| Crystal | Space group | Method | Result |
|---|---|---|---|
| Mg$_{2}$InNpO$_{6}$ | R3 | DFT (r2SCAN) | volume 12.1 Å³ per atom |
| In$_{3}$TeCl$_{7}$ | Cm | r2SCAN+rVV10 | calculated least direct gap 2.55 eV; calculated band gap with spin-orbit coupling 2.43 eV |
| SrNpZrO$_{6}$ | P$\bar{3}$1c | DFT (r2SCAN) | energy above hull 82 meV/atom; cohesive energy 6.56 eV/atom; density 6.01 g/cm³; formation energy with spin-orbit coupling -3.382 eV/atom |
| orthorhombic CaVO$_{3}$ | Pnma | GW (G0W0@HSE06) | calculated band gap 1.70 eV |
| BaLa$_{2}$MnN$_{4}$ | Cmcm | DFT (r2SCAN) | net moment 0.00 μB per atom |
| fcc lanthanum(III) hydride | - | DFT (r2SCAN) | mean Bader charge (La) 1.86 e; mean Bader charge (H) -0.62 e |
| Ca$_{3}$InAs$_{2}$N | Immm | DFT (r2SCAN) | sunlight absorbed by an opaque piece 67 %; daylight through a 10 nm film 54 %; width of hyperbolic range 0.00 eV; mean interband ε2 from 800 to 2500 nm 3.6 |
| SrZrV$_{2}$O$_{8}$ | P$\bar{3}$m1 | DFT (r2SCAN) | shear modulus 28.1 GPa; Young's modulus 75.0 GPa; Poisson ratio 0.34; density 3.61 g/cm³; hydrostatic bulk modulus 74.8 GPa; universal anisotropy index 1.5 |